{"formula": "Mg₁₄SiSb", "sg": "P6̄m2, no. 187", "case": "Mg-site Li (next to 10 Mg and 2 Sb), 2.38% Li-doped", "xc": "DFT-r2SCAN", "density of states within about 0.4 eV of the Fermi level [states/eV per atom]": 0.349}